Within r²SCAN, HfV4W (F-43m) is found to have a real part of the dielectric function at 633 nm of 6.5 and an ε_2 at 633 nm of 41.
TlBa2F8 (Imm2) was studied in r²SCAN, where its saturation magnetic polarisation J_s equals 0.070 T and its spin polarisation at the Fermi level equals -100 %.
Y2MgCoO6 (R-3) was studied in r2SCAN+U, where its m_n* parallel to the (001) plane equals 7.4 m₀.
Within r²SCAN, NbSBr (F-43m) is found to have an electron effective mass of 3.60 m₀.
Within r²SCAN, CP3Zr5 (P6_3/mcm) is found to have a plasma energy ħω_p of 2.48 eV, a root-mean-square Fermi velocity of 2.58 ×10⁵ m/s, a ρλ of 24.0 ×10⁻¹⁶ Ω m², a min. plasma freq. of 2.09 eV, a Drude plasma energy (maximum over directions) of 3.11 eV and a product of resistivity and electron mean free path along the most favourable axis of 16.4 ×10⁻¹⁶ Ω m².
Within r²SCAN, Co2IrV2 (P4/mbm) is found to have a ΔH_f of -0.18 eV/atom.
Rb2BaZn2Se4 (C2/m) was studied in r2SCAN + SOC, where its VB spin splitting equals 0.00 meV, its valence-band spin-splitting coefficient α equals 0.00 eV Å, its conduction-band spin splitting equals 0.00 meV and its k-linear conduction-band spin-splitting coefficient equals 0.00 eV Å.
Within HSE, CaLaMnMoO6 (Pc) is found to have a largest absolute integrated magnetization in any Mn atomic sphere of 4.14 μ_B and a largest absolute integrated magnetization in any Mo atomic sphere of 0.50 μ_B.